crystal, case, method, remark, "trap energy ET − EV for the -2/-3 transition, with respect to the In0.5Ga0.5P valence band [eV]", distance below the In0.5Ga0.5P CBM of the Fermi level at which charge states -2 and -3 have equal formation energy [eV]
phosphorus vacancy in the vicinity of the interface between a pseudomorphic In0.5Ga0.5P layer and GaAs(001), "3.5 Å into the In0.5Ga0.5P from interface 1, at a site bonded to 2 Ga + 2 In", HSE06, one site in one model; one charge is only metastable; includes a wider rearrangement of the stack; not converged with the cell's size; this method missed its lab check, 1.68, 0.08